Computed values

[PET-MAD-S 1.6 (machine-learned potential)] Fr₂SbIBr₄ (I4mm, no. 107): C44 = 9.38 GPa, ν_VRH = 0.271, speed of sound (longitudinal, polycrystalline) = 2.035 km s⁻¹, aggregate shear-wave velocity V_S = 1.140 km s⁻¹, Θ_D (elastic) = 107.5 K
[r2SCAN meta-GGA] MgCd2Hg2Te5 (R3m), +1% biaxial strain in the (0001) plane: energy difference ΔE with respect to the unstrained lattice = 1.578 meV atom⁻¹, mean biaxial stress (tension positive) = 0.710 GPa
[PET-OMAD-S (machine-learned potential)] zinc-blende AlP, biaxially strained by +3% in the (111) plane, cell otherwise fixed: energy difference ΔE with respect to the unstrained lattice = 22.04 meV atom⁻¹, mean biaxial stress (tension positive) = 5.404 GPa
[r2SCAN meta-GGA] V2S3 (R-3c): frequency of the lowest Γ-point optical mode (negative values denote imaginary frequencies) = 112.4 1/cm